| Formula | Space group | Theory | Remark | Formation enthalpy [eV atom⁻¹] | experiment |
|---|---|---|---|---|---|
| Cs1 In1 Se2 | C2/c | rSCAN | doubtful: it includes the strain energy of another functional's geometry | -1.1 | - |
| Sr3Lu4O9 | R3 | DFT-PBEsol | - | -3.3 | - |
| LaBiAl2O6 | P4/mmm | DFT-r2SCAN | - | -3.0 | - |
| Ru6 Si5 W1 | Cmmm | r2SCAN+SOC | - | -0.4 | - |
| Co5 W1 | Cmmm | TM | - | 0.1 | - |
| Au1 Ni1 Sn1 | P-62m | DFT-r2SCAN | - | 0.1 | - |
| Ge1 Mg6 O8 | Fm-3m | DFT (LDA) | doubtful: it includes the strain energy of another functional's geometry | -2.9 | - |
| Ag2 Ba1 Ge1 S3 Se1 | P21 | DFT-r2SCAN | - | -0.9 | - |
| Cu1 P1 Te3 | P42/mnm | WC | doubtful: it includes the strain energy of another functional's geometry | 0.1 | - |
| mercuric sulfide | R3m | DFT-r2SCAN | - | -0.2 | HgS (α (cinnabar), P3121): formation enthalpy = -58.2 kJ/mol, or -0.302 eV/atom (298 K) |
| Al3 Bi3 In4 P4 | R3m | PBEsol+D3(BJ) | doubtful: it includes the strain energy of another functional's geometry | 0.0 | - |
| O4 Si3 | Pbam | MS-PBEl | - | -1.8 | - |
| GaAlTe3 | Cmc21 | MACE-MPA-0+D3(BJ) (machine-learned potential) | - | -0.3 | - |
| zinc silicon nitride | R3m | PET-MAD-S 1.6 (machine-learned potential) | - | -0.7 | - |
| C14H24Pb2 | C2/m | PET-MAD-S 1.6+D3(BJ) (machine-learned potential) | - | 0.1 | - |
| HfTiS2Se2 | P-3m1 | r2SCAN+rVV10 | doubtful: it includes the strain energy of another functional's geometry | -1.5 | - |
| N5 Y4 Zr1 | I4/m | DFT-PBEsol | - | -1.9 | - |
| Sn2GeSi5 | Imm2 | PET-MAD-S 1.6 (machine-learned potential) | - | 0.1 | - |
| Ge5 Nb1 Si1 Ti2 | C2 | DFT-PBEsol | - | -0.5 | - |
| Ag3 Au1 Ba2 Ge4 | P-4m2 | DFT-PBEsol | - | -0.4 | - |
| Ge1 O3 Sn1 | Cmcm | DFT-PBEsol | - | -1.4 | - |
| Cl4 F1 Na5 | I4/mmm | DFT-PBEsol | - | -1.9 | - |
| In3Ga4SbAs6 | Cm | DFT-PBEsol | - | -0.2 | - |
| Au1 Ba1 Ga1 Zn2 | I4mm | DFT-r2SCAN | - | -0.5 | - |
| F3 K1 Pt1 | Pm-3m | PET-MAD-S 1.6 (machine-learned potential) | - | -1.8 | - |
| In1 Lu2 Ni4 Si3 | P-4m2 | SevenNet-l3i5 (machine-learned potential) | - | -0.7 | - |
| K2CdCl4 | C2/m | SevenNet-0+D3(BJ) (machine-learned potential) | - | -1.8 | - |
| In3BP3As | Amm2 | DFT-PBEsol | - | 0.1 | - |
| TiW2Al5 | P4/mmm | DFT-HSE06 | - | -0.2 | - |
| C2H4FNO | P-1 | mBEEF | doubtful: it includes the strain energy of another functional's geometry | -0.7 | - |
| Al3 In1 N2 Sb2 | Cmm2 | DFT-PBEsol | - | -0.3 | - |
| C6 Si2 Ti1 V3 | P3m1 | MACE-MPA-0 (machine-learned potential) | - | 0.0 | - |